GaAs in F-43m, cubic, interstitial Ni at the core of the 90° Shockley partial dislocation with As core atoms, Burgers vector 1/6⟨112⟩, line along ⟨110⟩, glide plane (111), core structure: glide set, with the double-period reconstruction, one defect per 16.0 Å of line | HSE06 on r²SCAN geometries (remark: not checked against measurements; includes the potential of a charged line, which depends on the cell) | ε(0/-1) − E_VBM,bulk at the core 0.36 eV | ε(-1/-3) − E_VBM,bulk at the core 0.90 eV
Si in Fd-3m, interstitial F at the 90° Shockley partial, Burgers vector 1/6⟨112⟩, line along ⟨110⟩, glide plane (111), core structure: glide set, with the double-period reconstruction, one defect per 15.4 Å of line | r2SCAN (remark: not checked against measurements) | ε(+1/-1) − E_VBM,bulk at the core 0.43 eV | charge transition level ε(+1/-1) in the bulk, relative to the VBM 0.56 eV